binary-encounter-Bethe (BEB) theory on Hartree-Fock orbitals with an ωB97M-V threshold run on gaseous NFBr, name: bromofluoronitrogen (remark: not checked against measurements) finished: maximum total ionisation cross section by electron impact = 5.99 Å², electron energy E_max at peak ionization cross section = 84 eV
HSE06 on r²SCAN geometries run on low-density amorphous InGaZnO₄ (5.24 g/cm³), O atom (of a hydroxyl; neighbours In at 2.07 Å (which has 6 O), In at 2.11 Å (6 O); H at 0.977 Å; 0.98 Å from the defect) at an O vacancy holding two H (charge +2; as one H on metal and a hydroxyl; the missing O was bonded to 2 Ga and 2 Zn; nearest metals Ga at 1.8 Å, Ga at 1.9 Å, Zn at 2.6 Å, Zn at 3.4 Å and Zn at 3.6 Å) (remark: such values missed their lab check; a learned potential made the glass; includes a lasting rearrangement of the glass; the sign means little, as η is near 1) finished: ¹⁷O C_Q = 6.70 MHz, quadrupole asymmetry parameter η = 0.92
r²SCAN on r²SCAN+rVV10 geometries run on Mo(110), with half a layer of O in threefold hollows (2×1), intact adsorbed CO2, coverage 0.89 per nm² finished: work function Φ of the adsorbate/substrate system = 5.57 eV
DD-RSH-CAM run on rutile SnO2 (space group P42/mnm), interstitial B (remark: a lower state may be missing; this method missed its lab check) finished: maximum stable charge state = 3 e, lowest thermodynamically stable charge state = 0.00 e
ωB97M-V/SMD//B3LYP-D4 with no outer waters run on [Ce(C₂H₅O₇P₂)(OH)(H₂O)₅]⁻ dissolved in water, square antiprismatic, doublet, ligand bound by 2 phosphoryl O, protonated at alcohol O and phosphoryl O; ligand, in any protonation state: 1-hydroxyethane-1,1-diphosphonate finished: Ce charge in Knizia's intrinsic atomic orbital scheme = 1.38 e, intrinsic atomic orbital charge on the 1-hydroxyethane-1,1-diphosphonate ligand = -2.22 e, average net charge per water ligand from IAO population analysis = 0.07 e, partial charge on the hydroxide ligand from intrinsic atomic orbital analysis = -0.53 e, maximum hydrogen IAO charge = 0.425 e, electron spin population at the cerium centre = 1.01
RPBE//rev-vdW-DF2 run on dissociation step *CH₃C(C)CH → *CH₃CCH + *C on the (110) facet of NiAl terminated by both Al and Ni finished: Ea from the adsorbed reactant = 1.07 eV
harmonic transition-state theory on optB88-vdW//rev-vdW-DF2 run on reaction AlH3Cl* + Cu* → AlH2Cl* + CuH* on Cu(111) (remark: the same calculation in rev-vdW-DF2 missed its lab check on barriers; the saddle is only one stage's, and another may be higher; DFT didn't follow the whole path) finished: common logarithm of the rate constant of the forward reaction in s⁻¹ per site, at 200 °C and unit coverages = 10.9, common logarithm of the rate constant of the forward reaction in s⁻¹ per site, at 300 °C and unit coverages = 11.3, common logarithm of the rate constant of the forward reaction in s⁻¹ per site, at 400 °C and unit coverages = 11.7, log10 kb (s⁻¹ per site, unit coverages) at 300 °C = 12.7
RPBE at r²SCAN's lattice run on alpha-Al₂O₃ (space group No. 167), carbon replacing aluminum (CAl), charge 0, C3 symmetry, local vibrational mode: the only one, 2-fold degenerate (remark: its lab check passed, but had no case like this) finished: harmonic frequency ω = 1055 1/cm